Calculated properties

compound & system & functional & remark & carbon-hydrogen distance in the activated complex (bond being broken) [Å] & ν$_{imag}$ of the transition state (magnitude, slab frozen) [1/cm] & net QTAIM charge on the adsorbate in the transition state [e] & ZPE difference between transition state and initial state [eV] \\
\hline
the reaction Co(Me-amd)2* → Co(CH3NC(CH3)NCH2)(Me-amd)* + H* on Co/Si-terminated CoSi(100) precovered with 10.2 H per nm² & 1.56 nm² cell, Me-amd: N,N'-dimethylacetamidinate & rev-vdW-DF2 & the barrier may be far too high, as the path may not begin at the reactant's lowest pose & 1.59 & 814 & -0.84 & -0.18 \\
H-transfer step from adsorbed CH$_{3}$CH(CH$_{3}$)OH to the Pt(111) surface, CH$_{3}$CH(CH$_{3}$)OH* → CH$_{3}$CH(CH$_{2}$)OH* + H* & - & rev-vdW-DF2 & - & 1.46 & 925 & 0.21 & -0.14 \\
cyclo[CH$_{2}$CH$_{2}$CH$_{2}$CH$_{2}$CH$_{2}$]* + * → cyclo[CH$_{2}$CH$_{2}$CH$_{2}$CH$_{2}$CH]* + H* on Mo/Si-terminated MoSi$_{2}$(110) of the tetragonal polymorph & - & rev-vdW-DF2 & - & 1.80 & 494 & -0.52 & -0.15 \\
H-elimination step cyclo[C(CHCH$_{3}$)CHCHCHCH]* → cyclo[C(CHCH$_{2}$)CHCHCHCH]* + H* on an Rh(100) slab & - & rev-vdW-DF2 & - & 1.48 & 840 & -0.23 & -0.16 \\
HCOOH* → COOH* + H* on Ru(10$\bar{1}$5) already carrying 8.9 × 10¹⁴ CO/cm² & lateral cell area: 1.35 nm² & rev-vdW-DF2 & the barrier may be too high, as the path starts above the reactants' lowest state; the layer rearranges into a higher form than its reference, and a lower one may exist; the search may have missed a lower arrangement of the layer & 1.43 & 356 & -0.31 & -0.15 \\
bond scission CH$_{3}$CH(CH$_{3}$)OH* → CH$_{3}$CH(CH$_{2}$)OH* + H* on Mo(110) bearing 1.1 coadsorbed toluene per nm² & lateral cell area: 1.75 nm² & rev-vdW-DF2 & - & 1.50 & 1070 & -0.41 & -0.16 \\
reaction Ru(chd)(CO)3* → Ru(cyclo[CH2CHCHCHCHCH])(CO)3* + H* on Al/Ru-terminated RuAl(110) & chd: 1,3-cyclohexadiene & rev-vdW-DF2 & the barrier may be far too high, as the path may not begin at the reactant's lowest pose & 1.66 & 553 & -1.53 & -0.25 \\
the reaction N(CH3)2* → CH3NCH2* + H* on Si-terminated Mo3Si(110) precovered with 8.9 C per nm² & 1.35 nm² cell & rev-vdW-DF2 & the barrier may be too high, as the path starts above the reactants' lowest state; the surface itself rearranges; the layer rearranges into a higher form than its reference, and a lower one may exist; may include a further rebuilding of the surface & 1.66 & 787 & -0.93 & -0.16 \\
reaction NiCp(NO)* → Ni(cyclo[CCHCHCHCH])(NO)* + H* on Si-terminated NiSi2(111) precovered with 5.2 I per nm² & lateral cell area: 1.15 nm² & rev-vdW-DF2 & - & 1.59 & 1086 & -1.10 & -0.20 \\
reaction Zr(N(CH3)2)3(Cp)* → Zr(cyclo[CCHCHCHCH])(N(CH3)2)3* + H* on Si-terminated ZrSi2(021) (axes c < a < b) & - & rev-vdW-DF2 & - & 1.48 & 299 & -1.08 & -0.11 \\